Computed values

Compound	System	Functional	Remark	Result
the aqueous oxidation of the Ge-Si bond of Ge(SiH3)(OH)2-SiH3 (a cluster model of SiGe) by H2O2	4 further explicit waters, etchant at 1 mol/L, multistep oxidation	ωB97M-V/C-PCM//B3LYP-D4	this method missed its lab check; in ωB97M-V/SMD it lies below a neighboring minimum, so is no barrier from that side	Gibbs free energy of the first transition state (Si-O bond formation and 2 H transfers) relative to the separated reactants at 25 °C 69.3 kJ mol⁻¹
splitting of the silicon–fluorine bond of Si(SiH3)3–F (a cluster mimicking silicon etched with a halogen) by OH⁻ in water	associative pathway, 3 additional explicit waters, etchant concentration 1 mol/L	ωB97M-V/C-PCM//B3LYP-D4	this method missed its lab check; in ωB97M-V/SMD it lies below a neighboring minimum, so is no barrier from that side	relative Gibbs energy of TS1 (Si-O bond forming and H transfer, 25 °C, separated reactants taken as zero) 14.6 kJ mol⁻¹
aqueous-phase scission of the silicon–oxygen bond in SiF3-OSiF3 (a molecular model for SiO2) by the F⁻ ion	associative pathway, 3 additional explicit waters, etchant concentration 1 mol/L	ωB97M-V/C-PCM//B3LYP-D4	this method missed its lab check; no saddle was found, so a constrained structure stands in for it	ΔG_TS1 relative to the sum of the isolated reactants (Si–F bond making, T = 25 °C) 38.5 kJ mol⁻¹
the aqueous cleavage of the Mo-O bond of MoO2(OH)-OMoO2OH (a cluster model of MoO3) by HF with H3O⁺	3 further explicit waters, etchant at 1 mol/L, its parts already together, a path on which the metal first binds the new group	PBE0-D3(BJ)/SMD//B3LYP-D4	this method missed its lab check; in ωB97M-V/SMD it lies below a neighboring minimum, so is no barrier from that side; includes the metal's uptake of water; the metal may hold too few waters; forms with a further bridge, which can be much lower, were left out	relative Gibbs energy of TS1 (Mo-F bond forming and H transfer, 25 °C, separated reactants taken as zero) 21.1 kJ mol⁻¹; relative Gibbs energy of TS3 (Mo-O scission, 25 °C, separated reactants = 0) 34.3 kJ mol⁻¹
aqueous cleavage of the Si-O bond of Si(OSiH3)2(CH3)-OSiH3 (a cluster model of a low-k organosilicate) by H2O2 (keeping its O-O bond)	associative pathway, 3 additional explicit waters, etchant concentration 1 mol/L	LC-ωPBE-D3(BJ)/SMD//B3LYP-D4	this method missed its lab check; in ωB97M-V/SMD it lies below a neighboring minimum, so is no barrier from that side	Gibbs free energy of the first transition state (Si-O bond formation and 2 H transfers) relative to the separated reactants at 25 °C 108.5 kJ mol⁻¹; Gibbs free energy of TS2 (Si–O bond cleavage with 2 H transfers) relative to the separated reactants at 25 °C 105.9 kJ mol⁻¹
the aqueous cleavage of the Al-O bond of Al(OH)2(H2O)-OAl(OH)2(H2O) (a cluster model of Al2O3) by HO2⁻ (keeping its O-O bond)	3 further explicit waters, etchant at 1 mol/L, a path on which the metal first binds the new group	ωB97M-V/SMD//B3LYP-D4	this method missed its lab check; in ωB97M-V/SMD it lies below a neighboring minimum, so is no barrier from that side; includes the metal's uptake of water; the metal may hold too few waters; forms with a further bridge, which can be much lower, were left out	ΔG_TS1 relative to the sum of the isolated reactants (Al–O bond making, T = 25 °C) -23.1 kJ mol⁻¹; Gibbs free energy of TS2 (2 H transfers) relative to the separated reactants at 25 °C -24.7 kJ mol⁻¹
the aqueous oxidation of the Ge-Si bond of Ge(SiH3)F2-SiH3 (a cluster model of SiGe) by HO2⁻	3 further explicit waters, etchant at 1 mol/L, multistep oxidation	PBE0-D3(BJ)/SMD//B3LYP-D4	this method missed its lab check; no saddle was found, so a constrained structure stands in for it	ΔG_TS1 relative to the sum of the isolated reactants (Ge–O bond making, T = 25 °C) 27.7 kJ mol⁻¹
Si–N bond scission by N(CH3)4⁺/OH⁻ in water for the SiF3-N(SiH3)2 cluster model of silicon nitride	3 more waters included explicitly, 1 mol dm⁻³ etchant with its components already associated, proceeds associatively	LC-ωPBE-D3(BJ)/SMD//B3LYP-D4	this method missed its lab check; no saddle was found, so a constrained structure stands in for it	relative Gibbs energy of TS1 (Si-O bond forming and H transfer, 25 °C, separated reactants taken as zero) 30.7 kJ mol⁻¹
aqueous-phase HF attack on a Ge(GeH3)(OH)2–H cluster representing germanium with cleavage of the Ge–H bond	associative pathway, 3 additional explicit waters, etchant concentration 1 mol/L	PBE0-D3(BJ)/SMD//B3LYP-D4	this method missed its lab check; in ωB97M-V/SMD it lies below a neighboring minimum, so is no barrier from that side	Gibbs free energy of the first transition state (Ge-F bond formation and 2 H transfers) relative to the separated reactants at 25 °C 52.5 kJ mol⁻¹
aqueous H2O2 oxidation of the Si-C bond in a SiF3-CH3 cluster representing low-k SiCOH	with 3 extra water molecules treated explicitly, 1 mol L⁻¹ etchant, oxidation via a multistep mechanism	PBE0-D3(BJ)/SMD//B3LYP-D4	this method missed its lab check; in ωB97M-V/SMD it lies below a neighboring minimum, so is no barrier from that side	relative Gibbs energy of TS1 (Si-O bond forming and H transfer, 25 °C, separated reactants taken as zero) 48.9 kJ mol⁻¹
aqueous wet-etch step in which water breaks the Si-Cl bond of the post-halogen-etch silicon model cluster Si(SiH3)3-Cl	microsolvated by 3 additional waters, in pure water, associative channel	ωB97M-V/SMD//B3LYP-D4	this method missed its lab check; no saddle was found, so a constrained structure stands in for it	ΔG_TS1 relative to the sum of the isolated reactants (Si–O bond making, T = 25 °C) 23.3 kJ mol⁻¹
rupture of the Si–N linkage of Si(NH2)3-NHSiH3, a molecular model of silicon nitride, by HF together with H3PO4 in aqueous medium	3 more waters included explicitly, 1 mol dm⁻³ etchant with its components already associated, proceeds associatively	r2SCAN-D4/SMD//B3LYP-D4	this method missed its lab check; the vibrations don't confirm a saddle	ΔG_TS1 relative to the sum of the isolated reactants (Si–F bond making, T = 25 °C) -1.4 kJ mol⁻¹
breaking of the Si-O bond in a cluster model of SiO2, SiF3-OSi(OH)3, on reaction with OH⁻ in the aqueous phase	associative pathway, 3 additional explicit waters, etchant concentration 1 mol/L	ωB97M-V/SMD//B3LYP-D4	this method missed its lab check; the vibrations don't confirm a saddle	relative Gibbs energy of TS1 (Si-O bond forming and H transfer, 25 °C, separated reactants taken as zero) -19.4 kJ mol⁻¹
cleavage of the Ga–O bond by HBr in water for the Ga(OH)2(H2O)-OGa(OH)2(H2O) cluster model of Ga2O3	pathway with the new ligand coordinating to the metal first, 3 additional explicit waters, preformed etchant complex at 1 mol/L	LC-ωPBE-D3(BJ)/SMD//B3LYP-D4	this method missed its lab check; in ωB97M-V/SMD it lies below a neighboring minimum, so is no barrier from that side; includes the metal's uptake of water; the metal may hold too few waters; forms with a further bridge, which can be much lower, were left out	ΔG_TS1 relative to the sum of the isolated reactants (Ga–Br bond making, T = 25 °C) -15.1 kJ mol⁻¹
aqueous cleavage of the Si-F bond of Si(OSiH3)3-F (a cluster model of fluorinated SiO2) by HO2⁻ (keeping its O-O bond)	associative pathway, 3 additional explicit waters, etchant concentration 1 mol/L	PBE0-D3(BJ)/SMD//B3LYP-D4	this method missed its lab check; the vibrations don't confirm a saddle	ΔG_TS1 relative to the sum of the isolated reactants (Si–O bond making, T = 25 °C) 34.5 kJ mol⁻¹
aqueous cleavage of the Si-O bond of Si(CH3)-O at a corner of the cage Si4O6, whose other corners bear H (a cluster model of a low-k organosilicate) by H3PO4	associative pathway, 3 additional explicit waters, etchant concentration 1 mol/L	PBE0-D3(BJ)/SMD//B3LYP-D4	this method missed its lab check; in ωB97M-V/SMD it lies below a neighboring minimum, so is no barrier from that side	relative Gibbs energy of TS1 (Si-O bond forming and H transfer, 25 °C, separated reactants taken as zero) 56.5 kJ mol⁻¹
Si(OSiH3)3–OSiH3 + H3O⁺(aq) (Si–O acid hydrolysis, SiO2 cluster model)	associative pathway, 3 additional explicit waters, etchant concentration 1 mol/L	ωB97M-V/C-PCM//B3LYP-D4	this method missed its lab check; the vibrations don't confirm a saddle; probably too high, as the hydronium must stay beside the bond	ΔG_TS1 relative to the sum of the isolated reactants (Si–O bond making, T = 25 °C) 109.2 kJ mol⁻¹
aqueous-phase Si–H bond breaking induced by OH⁻ in the SiH(GeH3)F–H cluster representing SiGe	associative pathway, 3 additional explicit waters, etchant concentration 1 mol/L	ωB97M-V/C-PCM//B3LYP-D4	this method missed its lab check; no saddle was found, so a constrained structure stands in for it; in ωB97M-V/SMD it lies below a neighboring minimum, so is no barrier from that side	relative Gibbs energy of TS1 (Si-O bond forming and H transfer, 25 °C, separated reactants taken as zero) 38.5 kJ mol⁻¹
aqueous oxidation of the Ge-Ge bond of Ge(GeH3)(OH)2-GeH3 (a cluster model of germanium) by peracetic acid with HF	stepwise oxidation by 1 molar preassociated etchant with 3 added explicit waters	ωB97M-V/C-PCM//B3LYP-D4	this method missed its lab check; no saddle was found, so a constrained structure stands in for it	ΔG_TS1 relative to the sum of the isolated reactants (Ge–O bond making, T = 25 °C) 75.4 kJ mol⁻¹
hydrolytic Si–Br bond cleavage by aqueous acid (H3O⁺) in the SiH(SiH3)2–Br cluster model of halogen-etched Si	associative pathway, 3 additional explicit waters, etchant concentration 1 mol/L	ωB97M-V/C-PCM//B3LYP-D4	this method missed its lab check; no saddle was found, so a constrained structure stands in for it; probably too high, as the hydronium must stay beside the bond	ΔG_TS1 relative to the sum of the isolated reactants (Si–O bond making, T = 25 °C) 68.6 kJ mol⁻¹
Si-O bond scission in Si(OSiH3)2(CH3)-OSiH3 (low-k SiCOH cluster model) by aqueous HF2⁻ in the presence of NH4⁺	3 more waters included explicitly, 1 mol dm⁻³ etchant with its components already associated, proceeds associatively	PBE0-D3(BJ)/SMD//B3LYP-D4	this method missed its lab check; in ωB97M-V/SMD it lies below a neighboring minimum, so is no barrier from that side	ΔG_TS1 relative to the sum of the isolated reactants (Si–F bond making, T = 25 °C) 71.5 kJ mol⁻¹; ΔG‡ of the second TS (Si–O scission with H transfer, 25 °C) measured from the separated reactants 68.8 kJ mol⁻¹
breaking of the Hf-O bond in a cluster model of HfO2, Hf(OH)3-OHf(OH)3, on reaction with HF2⁻ in the aqueous phase	1 further explicit water, etchant at 1 mol/L, a path on which the metal first binds the new group	ωB97M-V/SMD//B3LYP-D4	this method missed its lab check; in ωB97M-V/SMD it lies below a neighboring minimum, so is no barrier from that side; includes the metal's uptake of water; the metal may hold too few waters; with so few waters the separated reactants lie too high, so the etchant seems too reactive; forms with a further bridge, which can be much lower, were left out	ΔG_TS1 relative to the sum of the isolated reactants (Hf–F bond making, T = 25 °C) -10.2 kJ mol⁻¹
aqueous cleavage of the Si-F bond of SiF3-F by HO2⁻ (keeping its O-O bond)	associative pathway, 3 additional explicit waters, etchant concentration 1 mol/L	LC-ωPBE-D3(BJ)/SMD//B3LYP-D4	this method missed its lab check; no saddle was found, so a constrained structure stands in for it	ΔG_TS1 relative to the sum of the isolated reactants (Si–O bond making, T = 25 °C) 20.7 kJ mol⁻¹
cleavage of the Ga–N bond by HCl in water for the Ga(OH)2(H2O)-NHGa(OH)2(H2O) cluster model of GaN	pathway with the new ligand coordinating to the metal first, 3 additional explicit waters, preformed etchant complex at 1 mol/L	r2SCAN-D4/SMD//B3LYP-D4	this method missed its lab check; no saddle was found, so a constrained structure stands in for it; includes the metal's uptake of water; the metal may hold too few waters; forms with a further bridge, which can be much lower, were left out	ΔG_TS1 relative to the sum of the isolated reactants (Ga–Cl bond making, T = 25 °C) -22.5 kJ mol⁻¹